First-principles data

Q: What does GGA-PBEsol give for HfTaNb2C4 in P-6m2 (1 + 1 superlattice) (remark: doubtful: it includes the strain energy of another functional's geometry)?
A: The formation energy per atom is -0.54 eV per atom.

Q: What does MACE-MPA-0+D3(BJ) (machine-learned potential) give for GaAlAsP in P-4m2 (4 + 4 superlattice)?
A: The volume per atom is 21.5 Å³ per atom.

Task: estimate the revPBE result for zincblende gallium phosphide in #216.
Answer: reciprocal of the direction-averaged inverse hole effective mass 0.221 mₑ
Experimentally, it has a hole mass of 0.5 m_e (zincblende, 300 K).

Q: What does PBE+D3(BJ) give for a two-dimensional crystal of BiSbSe3 (two monolayers stacked with a 180° twist, selenium above antimony) (remark: doubtful)?
A: The conduction band minimum below the vacuum level is 4.94 eV.

Task: estimate the LDA result for GeSSe in P3m1.
Answer: isotropic shear modulus μ (Hill approximation) 22.63 GPa, VRH-averaged elastic modulus E 58.61 GPa, C11 131.3 GPa, C12 45.31 GPa, C13 34.57 GPa and C33 36.56 GPa

Q: What does r²SCAN give for wurtzite magnesium selenide in #186?
A: The reciprocal of the direction-averaged inverse hole effective mass is 0.556 mₑ.

Q: What does GGA-PBE give for In6N2P2SbAs in #156 (superlattice with a 2 + 2 repeat)?
A: The volume per atom is 24.6 Å³ per atom.

Q: What does GGA-PBE give for Fe2Co2NiPt in #99 (superlattice with a 1 + 1 repeat)?
A: The total magnetic moment per atom is 1.60 μB per atom.